DFT results

compound; system; method; remark; log10 of the uptake rate on Mo(110) over that on Si3N4 (150 °C); log10 of the uptake rate on Mo(110) over that on Si3N4 (250 °C)
bare Mo(110) versus amorphous Si3N4 with 4.3 NH2 and 4.3 NH per nm²; "initial uptake of bis(tert-butylimido)bis(dimethylamido)molybdenum after the inhibitor acetylacetone (enol) (100 Pa; a layer with a one-molecule gap in each cell wherever it stays), precursor at 10 Pa"; transition-state theory on rev-vdW-DF2//r²SCAN+rVV10 (no better than guessing on published processes); "this method missed its lab check on sticking probabilities; first steps on ideal surfaces, not a film's selectivity; one patch of a glass that a learned potential made; the slab has a lower form; this approach missed its lab check on selectivity; uptake on Mo(110) may be too low"; -16.5; -14.0